DFT results

Q: What does LAK with a full core hole on r2SCAN geometries give for an O atom (neighbours In at 2.06 Å (which has 6 O), In at 2.14 Å (5 O), In at 2.16 Å (6 O), In at 2.42 Å (6 O)) in reduced-density amorphous InGaZnO4 (ρ = 5.53 g cm⁻³) (defect-free, melt-quenched sample 4, broadened by 1 eV, energy scale aligned to the experimental peak of ZnO) (remark: such values missed their lab check; a learned potential made the glass)?
A: The O K-edge onset energy (σ = 0.25 Mb) is 531.41 eV, the intensity-weighted mean energy of the O K-edge absorption (528–548 eV) is 538.48 eV, the O K-edge XANES peak energy (peak 1 of 4) is 533.0 eV, the O K-edge XAS peak position (peak 2 of 4) is 537.1 eV, the hν at O K-edge XAS peak 3 of 4 is 539.7 eV and the location of the 4th of 4 maxima in the O K-edge absorption cross-section is 542.1 eV.